First-principles data

According to GW (G0W0 from LDA), antifluorite rubidium sulphide (Fm3̄m, no. 225) (under 3 GPa pressure) has a theoretical band gap of 3.8 eV.
According to rVV10, monoclinic NiCoGeSi (P2₁, no. 4) has a theoretical band gap of 0.0 eV.
According to revPBE+D3, a sheet of SnSb₂Te₄ (+3% in-plane biaxial strain) (remark: doubtful: the k-points may have missed a band edge, or a crossing of bands) has a theoretical band gap of 0.5 eV.
At the GW (G0W0 from PBEsol) level, ReO3-type aluminium fluoride ((111) biaxial strain, ε = +0.75%) shows a theoretical band gap of 12.4 eV. Experiment gives unstrained AlF3 (R-3c) a band gap of 11.0 eV (approximate value).
According to HSE06@PBE, rhombohedral ordered Ge₀.₅Si₂.₅N₄ (R3̄m, no. 166) ((0001) biaxial strain, ε = +0.75%) has a theoretical band gap of 3.6 eV.
According to r²SCAN, monoclinic SiTeI₂ (C2/m, no. 12) has a theoretical band gap of 0.0 eV.
According to HSEsol, monoclinic CrCsP₂Se₇ (C2, no. 5) (under 0.5 GPa pressure) has a theoretical band gap of 2.0 eV.
According to DFT-LDA, Cs2MgH2F2 (I4/mmm) has a theoretical band gap of 3.6 eV.
According to r²SCAN, monoclinic Cu₅Ir (C2/m, no. 12) has a theoretical band gap of 0.0 eV.
According to GGA-PBE, PdCdP4 (Pc) (on the lattice of PdZnP4) has a theoretical band gap of 0.2 eV.
At the GGA-PBEsol level, tetragonal Sn₂AgMg₂ (I4₁/amd, no. 141) ((100) biaxial strain, ε = +0.75%) shows a theoretical band gap of 0.0 eV.
At the HSE level, Na2SeO4 (Fddd) shows a theoretical band gap of 5.3 eV.